cubic perovskite CsHgCl3, under uniaxial strain of +1.5% in the [110] direction, other dimensions fixed
functional: PBEsol+D3
lowest zone-center optical phonon frequency (negative if imaginary): 42.31 cm⁻¹

GaAlNBi in Pmm2
functional: r²SCAN
remark: doubtful
average vF: 7.633 10⁵ m/s

AlBNAs in P3m1
functional: r²SCAN
conduction-band effective mass: 0.26 m₀

TiHfCSi in R3m, under 6 GPa
functional: revTPSS
mean atomic volume: 13.7 Å³ per atom

Ti3CrN4 in C2/m
functional: PBEsol
net magnetization: 0.13 μB per atom

ScYTi2O6 in R32, under 4.5 GPa
functional: r²SCAN
net magnetization: 0.20 μB per atom

YSc2In2N5 in Imm2
functional: MACE-MPA-0 (machine-learned potential)
B0: 174 GPa

MgAg in R-3m, -3% (0001) biaxial strain
functional: r2SCAN+D4
electronic DOS in a window of about ±0.2 eV centered on the Fermi energy: 0.300 states/eV per atom
average vF: 11.20 10⁵ m/s
strain-induced change in total energy: 16.93 meV per atom
average in-plane stress (tensile positive): -5.029 GPa